{"compound": "clean C54-TiSi2(001)", "system": "surface Ti atom (bonded to 6 Si, and to O and C of the adsorbate; level with the adsorbate-free surface's top heavy atom) beside reacted CoCp(CO)2 (split into C5H5Co (on Si and Ti), CO (on Ti) and CO (on Si and Ti)), coverage 0.64 × 10¹⁴ cm⁻²", "method": "r²SCAN ΔSCF on r²SCAN+rVV10 geometries", "remark": "its lab check passed, but had no case like this; the thin slab distorts; the surface is metastable, as it has a lower form; its calibration, in a metal, may not carry over; other products may be lower", "Ti 2p3/2 binding energy (referenced to the Fermi level, calibrated to one measured line) [eV]": 454.01}
{"compound": "TiN(111), with a full layer of O in the places of the next N, and H on one O in three", "system": "surface Ti atom (bonded to 3 O, and to 2 O of the adsorbate; 0.9 Å above the adsorbate-free surface's top heavy atom; one of 2 alike) beside intact adsorbed RuO4, coverage 1.08 per nm²", "method": "r²SCAN ΔSCF on r²SCAN+rVV10 geometries", "remark": "its lab check passed, but had no case like this; an idealized termination; partly dissociated, with a bond stretched by over 18%; its calibration, in a metal, may not carry over; a bond of the surface opens", "Ti 2p3/2 binding energy (referenced to the Fermi level, calibrated to one measured line) [eV]": 455.84}